Computed values

Compound & Symmetry & System & Theory & Net magnetic moment [μB per atom] \\
\hline
SrMnPdAs$_2$ (100) & I$\bar{4}$m2, #119 & 8.3 Å thick layer & HSE06 & 0.78 \\
Fe$_8$Co$_6$MnNi & Fmmm, #69 & - & SCAN+rVV10 & 2.39 \\
Ti$_4$Fe$_2$As$_3$ & - & (010)-oriented film, ~11 Å thick ({10-10} of the parent hexagonal lattice), outermost Ti replaced by Nb & HSE06 & 0.44 \\
Mn$_2$ZnC (11$\bar{2}$0) & R3m, #160 & 5.6 Å thick layer & r2SCAN & 1.46 \\